GaIn₅Sb₅As [#156] by MACE-MPA-0 (machine-learned potential) → C44 15.99 GPa, VRH Poisson's ratio 0.312, calculated Vickers hardness (empirical relation) 2.800 GPa, longitudinal wave speed c_L in a polycrystal 3.545 km s⁻¹, speed of sound (shear waves, polycrystal) 1.852 km s⁻¹, Θ_D (elastic) 190.4 K
zincblende InP, shear strain of +1.8% between the [001] and [110] directions by DFT-PBEsol → computed E_gap 0.50 eV; vs measured: unstrained InP (cubic (-43m), F-43m): band gap 1.35 eV
Sr₂SiO₄ [#139], using the Ca₂SiO₄ cell parameters by DFT-r2SCAN → computed E_gap 4.57 eV
AgCuZr [#129], using the ZrPdAg cell parameters by DFT-HSE06 → near-Fermi-level density of states (DOS, window half-width ≈ 0.2 eV) 0.478 states/eV per atom